DFT results

When a (001) slab of orthorhombic bismuth ferrite (10.7 Å thick film) is calculated with GGA-PBEsol (remark: not the ground state), the surface energy per unit area is 0.72 J/m2.

When the (010) surface of Ag2SiTe3 in Imm2 (19.4 Å film) is calculated with PBEsol+D3(BJ) (remark: doubtful: it includes the strain energy of another functional's geometry), the surface energy per unit area is 0.42 J/m2.

When a (001) slab of CsAuSe₂S in C2/c (10.6 Å thick film) is calculated with PET-OMat-S (machine-learned potential), the surface energy per unit area is 0.05 J/m2.

We ran r²SCAN+SOC on a (110) slab of Ba₂MgAu in P4/mmm (11.4 Å thick film) and found that its surface energy per unit area is 0.42 J/m2.

When a (0001) slab of ScIr₂Ga₄ in R3̄m (6.9 Å thick film) is calculated with PET-MAD-S 1.6 (machine-learned potential), the surface energy per unit area is 1.53 J/m2.

We ran optB88-vdW on a (100) slab of okayamalite (Ca₂B₂SiO₇) (3.5 Å thick film) (remark: doubtful: it includes the strain energy of another functional's geometry) and found that its surface energy per unit area is 1.17 J/m2.

We ran MS-PBEl on a (110) slab of YZrZn₂ in P4/mmm (9.6 Å thick film) (remark: doubtful: it includes the strain energy of another functional's geometry) and found that its surface energy per unit area is 1.24 J/m2.

We ran r²SCAN on a (001) slab of Ta₃W₂Mo₂ in P1̄ (11.9 Å thick film) and found that its surface energy per unit area is 3.46 J/m2.

When a (101̄1) slab of Li₂BaCd₂Ge₂ in R3̄m (11.7 Å thick film) is calculated with GGA-PBEsol, the surface energy per unit area is 0.78 J/m2.

We ran GGA-PBEsol on the (100) surface of Hf2WGa2 in P4/mbm (3.4 Å film) and found that its surface energy per unit area is 2.42 J/m2.

When a (100) slab of ScMnGe in P4/nmm (9.5 Å thick film) is calculated with LDA (remark: doubtful: it includes the strain energy of another functional's geometry), the surface energy per unit area is 2.06 J/m2.

When a (100) slab of La₂Y₂Ge₂O in I4/mmm (4.5 Å thick film) is calculated with HSE (remark: doubtful: it includes the strain energy of another functional's geometry), the surface energy per unit area is 0.94 J/m2.

We ran LDA on a (101̄0) slab of Ca₃Ag₃As₂Sb in P6̄2m (18.7 Å thick film) (remark: doubtful: it includes the strain energy of another functional's geometry) and found that its surface energy per unit area is 1.06 J/m2.

We ran vdW-DF3-opt2 on a (001) slab of Ti₈Al in I4/mmm (7.9 Å thick film) (remark: doubtful: it includes the strain energy of another functional's geometry) and found that its surface energy per unit area is 1.97 J/m2.

When a (010) slab of Sc₂NiAs in Amm2 (9.1 Å thick film) is calculated with BEEF-vdW (remark: doubtful: it includes the strain energy of another functional's geometry), the surface energy per unit area is 1.62 J/m2.

When a (0001) slab of Hf₃ZrIn₃ in P6₃/m (5.0 Å thick film) is calculated with r²SCAN, the surface energy per unit area is 1.27 J/m2.

When the (110) surface of CdSnSb2 in I-42d (13.8 Å film) is calculated with PET-MAD-S 1.6 (machine-learned potential), the surface energy per unit area is 0.48 J/m2.

We ran r²SCAN on the (10-10) surface of Y3Sb2S in P-3m1 (14.4 Å film) and found that its surface energy per unit area is 1.39 J/m2.

We ran HSE on a (110) slab of Cs₂TaBr₂I₄ in C2/m (6.4 Å thick film) (remark: doubtful: it includes the strain energy of another functional's geometry) and found that its surface energy per unit area is 0.04 J/m2.

When a (101̄0) slab of Cs₂BiF₆ in P3̄m1 (22.4 Å thick film) is calculated with r²SCAN+SOC (remark: doubtful: it includes the strain energy of another functional's geometry), the surface energy per unit area is 0.17 J/m2.

When a (100) slab of Cd₃Zn₂S₃Te₂ in I4̄m2 (8.4 Å thick film) is calculated with N12 (remark: doubtful: it includes the strain energy of another functional's geometry), the surface energy per unit area is 0.21 J/m2.

When a (110) slab of ScAuAgGa in F4̄3m (9.2 Å thick film) is calculated with GGA-PBEsol, the surface energy per unit area is 1.16 J/m2.

When a (010) slab of CrRu₅ in Cm (4.0 Å thick film) is calculated with PET-OMat-S (machine-learned potential), the surface energy per unit area is 2.94 J/m2.

When a (112̄0) slab of Pt₂CuIn₄ in R3̄m (6.4 Å thick film) is calculated with MACE-MPA-0 (machine-learned potential), the surface energy per unit area is 0.70 J/m2.